DFT results

formula	space group	system	functional	remark	result
gaseous S(OiPr)2	-	name: diisopropoxosulfur	B2GP-PLYP-D3(BJ)//ωB97X-D3(BJ)	not checked against measurements	vertical ionization energy 8.24 eV; adiabatic IE 7.55 eV; adiabatic electron affinity 0.19 eV; anion vertical detachment energy 2.37 eV
ordered In0.5Al0.5P	P-4m2	Fe in an interstitial position (Fe_i)	r²SCAN with HSE06 band edges	a lower state may be missing; such peaks were too low in GaN	emission peak energy for radiative hole capture in charge state 0 1.28 eV
surface step TaBr5* + H* → TaBr4* + HBr* on the Si-terminated TaSi2(10-12) surface carrying 13.8 preadsorbed H per nm²	-	slab area 1.53 × 10⁻¹⁴ cm² per cell	harmonic transition-state theory on optB88-vdW//rev-vdW-DF2	the same calculation in rev-vdW-DF2 missed its lab check on clean surfaces' barriers; it may split as it lands; the surface itself rearranges; the barrier may be too high, as the path starts above the reactants' lowest state; the layer rearranges into a higher form than its reference, and a lower one may exist; may be too fast, as any rise to the separated fragments isn't counted	log10(kf/s⁻¹) at 200 °C, per site at unit coverages -2.9; log10(kf/s⁻¹) at 300 °C, per site at unit coverages 0.0; log10(kf/s⁻¹) at 400 °C, per site at unit coverages 2.0
aluminum trifluoride	-	struck Al lattice atom, α-AlF3, 6 F neighbours, 176-atom supercell at 0 K, PKA direction ≈3° from [11-20], 38° from the closest bond direction, impact parameter 0.2 Å with the Al atom 4.8 Å ahead, single trajectory at E_PKA = 61.6 eV	HSE06 on r²SCAN geometries	not checked against measurements	excess energy of the relaxed damaged cell over the undamaged cell 11.07 eV
cobalt disilicide	Fm-3m	V_Co–P complex, nearest neighbors of P: 8 Si	r2SCAN meta-GGA	-	QTAIM atomic charge q(P) -1.66 e; P Bader volume 19.2 Å3
intergranular diffusion of F along the Σ9 (114)[1-10] symmetric tilt boundary in bcc Mo	-	-	r2SCAN meta-GGA	this method missed its lab check	Em of interstitial F along [1-10] 0.80 eV; Em of interstitial F along [22-1] 2.98 eV
Ti-site Nb in amorphous Ru50Ti50	-	avg. over sites	PBEsol on r²SCAN geometries	not checked against measurements; a learned potential made the glass; only 1 site gave a value; sites were chosen for an easy hop of the host's atom	energy gained on bringing a Ti vacancy from far away to a neighbouring site -0.05 eV; activation barrier for a jump into an adjacent vacant Ti site 1.07 eV
otherwise H-terminated 4H-SiC(11-20)	-	reaction H(g) + F* → HF(g) (abstraction by a radical) at a surface Si atom, H on an adjacent C, 1.07 nm² surface cell	transition-state theory on HSE06-D3(BJ)//r²SCAN+rVV10	r2SCAN+rVV10 missed its lab check on barriers; a barrierless path may exist; a lower path may exist	log10 of the rate in s⁻¹ per unoccupied site for gas-phase reactant at 1 Torr crossing the barrier at 1100 °C 0.0; log10 of the rate in s⁻¹ per unoccupied site for gas-phase reactant at 1 Torr crossing the barrier at 1350 °C 1.0; log10 of the rate in s⁻¹ per unoccupied site for gas-phase reactant at 1 Torr crossing the barrier at 1600 °C 1.7
amorphous oxide of In and Ga in the atomic ratio 1:1	-	O atom (bonded to 3 In; 2.97 Å from the defect) at an O vacancy holding one H (charge +1; as H on metal; the missing O was bonded to 2 In and 2 Ga; nearest metals Ga at 2.1 Å, In at 2.2 Å, Ga at 2.4 Å, In at 2.9 Å and In at 3.4 Å)	HSE06 on r²SCAN geometries	such values missed their lab check; a learned potential made the glass; the structure isn't a minimum in HSE06	¹⁷O quadrupolar coupling constant C_Q 4.39 MHz
wurtzite GaN	P63mc	Mn on Ga's site next to Sn on Ga's site, charge +1, spin 2, about C1 symmetry, nucleus: Ga with 4 N at 1.94 to 1.95 Å, 3.12 Å from the atom with the most spin, mean of 2 alike	r²SCAN on HSE06 geometries	-	⁶⁹Ga quadrupolar coupling constant CQ 3.72 MHz; Voronoi atomic spin population ρ 0.013 electrons
A-lanthanum(III) oxide	-	vacancy–F complex (v_La–F_O), charge -3, spin 1/2, on the O site with 4 La at a mean 2.39 Å, about Cs symmetry, nucleus: La with 7 O at 2.35 to 2.80 Å, 3.76 Å from the atom with the most spin, mean of 2 alike	DD-PBE0 on HSE06 geometries	hardly checked against measurements for such a metal; the orbital term is left out, and may be large; the isotropic part lacks core polarization	A_iso(¹³⁹La) -10.9 MHz; anisotropic ¹³⁹La hyperfine coupling constant b (A∥ = a + 2b) 3.60 MHz
SiO2 on Si0.75Ge0.25(110) pseudomorphic to Si	-	Si dangling bond (backed by three Si, a centre of the Pb family) near the interface, 0.9 Å into the Si0.75Ge0.25 from interface 1, total charge 0, reaction: Si• + H2S → Si-SH + H	r2SCAN meta-GGA	one path at one site in one model; the bonds that change differ from those named; the released atom ends up bonded, not free; not checked against measurements	TS energy referenced to the separated reactants, neutral dangling bond and gas-phase H2S 0.91 eV